DFT results

Mg$_{2}$CuGaSe$_{4}$ (I$\bar{4}$2m) / GW (G0W0@HSE06) / calculated VBM–CBM gap: 2.45 eV
In$_{3}$Al$_{2}$P$_{4}$As (R3m), keeping the Ga$_{3}$Al$_{2}$P$_{4}$As lattice / vdW-DF3-opt1 / calculated VBM–CBM gap: 0.88 eV
AlIn$_{2}$Se$_{2}$O$_{2}$ (C2/m) / hybrid DFT (HSE06) / calculated VBM–CBM gap: 0.00 eV
FeCo$_{4}$Al$_{3}$ (P4/mmm) / HSE12s / calculated VBM–CBM gap: 0.00 eV